Calculated properties

compound; space group; system; functional; remark; ionization potential [eV]
InAl3P4; Cm; (010) surface, 5.9 Å film; DFT (PBEsol); -; 5.7
WCaBa2O6; C2/m; (010) surface, 8.8 Å film; WC; -; 4.9
ordered In0.6Al0.4P0.6Sb0.4; R3m; (11-20) surface, 4.2 Å film; DFT (PBEsol); -; 5.3
TaLiO2; P63/mmc; (11-20) surface, 7.2 Å film; DFT (PBEsol); -; 3.2
AgBiF4; P4/mmm; (101) surface, 13.0 Å film; optB86b-vdW; -; 6.6
CoPTe; P213; (001) surface, 11.5 Å film; r2SCAN meta-GGA; -; 4.9
GeSi5; P21/m; (010) surface, 7.7 Å film, hydrogen-capped; HISS; -; 5.3
ordered Cs0.4Li0.6At; C2/m; (010) surface, 7.2 Å film; HSEsol; -; 5.6
SrAl2TiO6; C2/c; (001) surface, 8.3 Å film; HSE06 hybrid DFT; -; 7.0
HgCuSI; Pna21; (010) surface, 8.3 Å film; GAM; -; 5.3
Ti3In2Se6; C2/m; (010) surface, 5.3 Å film; HSE06 hybrid DFT; -; 5.1
Na2CrF4; P21/c; (010) surface, 18.7 Å film; vdW-DF-C09; -; 2.7
Fr2NaAlCl6; Fm-3m; (110) surface, 10.9 Å film; r2SCAN+rVV10; -; 6.8
Ga3Al2NP4; Cm; (010) surface, 5.6 Å film; PBEsol+D3(BJ); -; 5.5
MgCaSbI; R-3m; free-standing 2D crystal, 2 layers; r2SCAN+D3(BJ); -; 5.4
ordered Mg0.25Cd0.75S0.25Se0.75; Cm; (010) surface, 4.2 Å film; PBEsol+D3(BJ); -; 6.1
TlSe-type InGaTe2; I4/mcm; (100) surface, 16.5 Å film; TM; -; 5.0
Zr2Pt2AlBi; I-42d; (110) surface, 11.2 Å film; HISS+SOC; -; 4.0
α-TeO2; P41212; (100) surface, 9.7 Å film; DFT (PBEsol); -; 5.7
Zn2CdS3; Imm2; (100) surface, 5.8 Å film; r2SCAN+D4; -; 6.2
ordered MoTeSe0.5S0.5; -; free-standing 2D crystal; HSE06 hybrid DFT; doubtful; 5.5
InGa3Al2As6; C2; (100) surface, 12.1 Å film; DFT (PBEsol); -; 5.1
PbSe; P63/mmc; (10-10) surface, 10.9 Å film; HSE12+SOC; -; 4.9
TlNa2PO4; I-42m; (100) surface, 8.4 Å film; r2SCAN+D3(BJ); -; 5.9
GeBiTe3; P-31m; free-standing 2D crystal, 1 layer; HSE06+D3(BJ); -; 5.6
Pt2SnTiSe8; Cm; free-standing 2D crystal, 2 layers; mBEEF; -; 5.8
PbO2; Pnma; (100) surface, 4.1 Å film; r2SCAN meta-GGA; -; 7.3
tetragonal KBH4; -; (100) surface, 11.6 Å film; DFT-LDA; -; 6.6
ordered Sn0.5Si1.5GeC; P3m1; (11-20) surface, 9.0 Å film; DFT (PBEsol); -; 4.7
LaHI2; -; free-standing 2D crystal; r2SCAN meta-GGA; -; 6.8
antifluorite Mg2Ge; Fm-3m; (110) surface, 9.0 Å film; HSE06 hybrid DFT; -; 4.0
YbVO4; I41/amd; (100) surface, 3.5 Å film; r2SCAN meta-GGA; doubtful; 7.1